{"formula": "a-InGaZnO4 (low density, 4.75 g/cc)", "case": "O atom (bonded to 3 Ga; 3.64 Å from the defect) at interstitial H (charge +1; as a hydroxyl; nearest metals Ga at 2.5 Å, Ga at 2.7 Å, In at 2.8 Å, Ga at 3.3 Å and Ga at 3.9 Å)", "xc": "DFT-r2SCAN", "remark": "such values missed their lab check; a learned potential made the glass; includes a lasting rearrangement of the glass", "quadrupole coupling C_Q of ¹⁷O [MHz]": 5.78, "field-gradient asymmetry η": 0.02}